Calculated properties

- CsGaBiH (P3m1), (11-20) surface, 13.6 Å film: MGGAC electron affinity (EA) 2.3 eV
- bismuth gallium oxide (BiGaO$_3$) (Pmc2$_1$), (010) facet, slab thickness = 5.9 Å: DFT-PBEsol electron affinity (EA) 3.5 eV
- ZrGe2O6, (10-11) film, about 12 Å thick (on the ordered crystal's own axes), with S for the outermost O: DFT-PBEsol electron affinity (EA) 3.9 eV
- zinc aluminum selenide (ZnAl$_2$Se$_4$) (I-42m), (101) facet, slab thickness = 9.7 Å: DFT-HSE06 electron affinity (EA) 3.6 eV
- Cd3SSeTe (Cc), (010) surface, 11.3 Å film: r2SCAN+D4 electron affinity (EA) 4.2 eV
- mercury sulfide (HgS) (Pmn2$_1$), (100) facet, slab thickness = 15.3 Å: LAK electron affinity (EA) 4.5 eV
- cesium silver cadmium telluride (CsAgCdTe$_2$) (I-4m2), (100) facet, slab thickness = 9.1 Å: DFT-HSE06 electron affinity (EA) 2.8 eV
- mercury antimonide (HgSb$_2$) (I4$_1$/amd), (110) facet, slab thickness = 4.1 Å: DFT (LDA) electron affinity (EA) 3.8 eV
- Se2 Te1, 2D slab: DFT-r2SCAN electron affinity (EA) 5.1 eV
- H1 I1 Te1 Zr1 (R3m), 2D slab, 1L: r2SCAN-L (remark: doubtful) electron affinity (EA) 2.8 eV
- Ag3AuSe2 (R32), (10-10) surface, 8.4 Å film: DFT (LDA) electron affinity (EA) 5.2 eV
- (10-10) At3 Cs1 K2 surface (P-3m1), slab thickness = 9.0 Å: DFT-HSE06 electron affinity (EA) 2.0 eV
- yttrium selenide (Y$_2$Se$_3$) (C2/c), (010) facet, slab thickness = 12.0 Å: DFT-PBEsol electron affinity (EA) 3.7 eV
- (100) Br2 Cl4 Cs2 Te1 surface (I4/mmm), slab thickness = 15.1 Å: DFT-PBEsol electron affinity (EA) 4.0 eV
- LaO2 (Amm2), (010) surface, 3.7 Å film: DFT-HSE06 electron affinity (EA) 1.0 eV
- Br2 Cl1 Y1 (C2/m), 2D slab, 2-layer slab: rVV10 electron affinity (EA) 3.7 eV
- RuTlF6 (R-3m), (11-20) surface, 3.8 Å film: DFT (LDA) electron affinity (EA) 6.6 eV
- NaNiO6I (P312), (11-20) surface, 9.9 Å film: r2SCAN+rVV10 electron affinity (EA) 6.4 eV
- (11-20) Pb2 S1 Te1 surface (R3m), slab thickness = 8.5 Å: DFT-r2SCAN electron affinity (EA) 3.3 eV
- Ge4S2SeTe (R3m), (11-20) surface, 3.9 Å film: DFT-r2SCAN electron affinity (EA) 3.9 eV
- CsNaCd2Sb2 (P-3m1), (11-20) surface, 9.7 Å film: DFT-r2SCAN electron affinity (EA) 2.7 eV
- (010) B1 Hf3 Se3 surface (P2$_1$/m), slab thickness = 3.6 Å: DFT-HSE06 electron affinity (EA) 4.1 eV
- Ge1 In1 S3, Zn on the In site ($\mathrm{Zn_{In}}$) in a sheet, substituted fraction x = 1/8: DFT-HSE06 (remark: doubtful: the k-mesh, or the interpolation on it, may be too coarse) electron affinity (EA) 6.5 eV
- stibnite (Sb$_2$S$_3$), 2D slab, 2-layer slab: rev-vdW-DF2 electron affinity (EA) 4.4 eV
- potassium indium hydride (KInH) (R-3m), (11-20) facet, slab thickness = 5.1 Å: DFT-r2SCAN electron affinity (EA) 2.2 eV
- I7 Ta3 Te1 (P6$_3$mc), 2D slab, 1L: optB88-vdW (remark: doubtful) electron affinity (EA) 4.6 eV
- (110) F6 Rb2 Si1 surface (Fm-3m), slab thickness = 8.9 Å: DFT-PBEsol electron affinity (EA) 1.5 eV
- (010) orthorhombic ZnGeN$_2$ surface, slab thickness = 6.4 Å: DFT-HSE06 electron affinity (EA) 3.9 eV
- Mg-Sc-Ga compound MgScGa, slab cut parallel to the (110) plane, slab thickness of about 9 Å: BEEF-vdW electron affinity (EA) 3.9 eV
- Al4N2PAs (P3m1), (11-20) surface, 5.3 Å film: DFT-r2SCAN electron affinity (EA) 3.6 eV
- In2GeS (I-42d), (110) surface, 8.5 Å film: sX-LDA electron affinity (EA) 4.0 eV
- hafnium sulfide (HfS$_2$) (R-3m), 2D slab, 3-layer slab: HSEsol electron affinity (EA) 5.1 eV